r²SCAN gives tetragonal Cr2MnAl in P4mm, no. 99 a Cr 3d orbital occupancy per atom of 5.1, an EF-referenced center of mass of the occupied Cr 3d partial DOS of -2.68 eV, a Mn 3d orbital occupancy per atom of 5.7, an EF-referenced center of mass of the occupied Mn 3d partial DOS of -3.15 eV, an Al 3p orbital occupancy per atom of 2.5 and an EF-referenced center of mass of the occupied Al 3p partial DOS of -3.82 eV.
r²SCAN gives Ti2Pd4Au3 in C2/m a Ti 3d orbital occupancy per atom of 2.7, an EF-referenced center of mass of the occupied Ti 3d partial DOS of -2.24 eV, a Pd 4d orbital occupancy per atom of 9.3, an EF-referenced center of mass of the occupied Pd 4d partial DOS of -3.05 eV, an Au 5d orbital occupancy per atom of 9.6 and an EF-referenced center of mass of the occupied Au 5d partial DOS of -4.90 eV.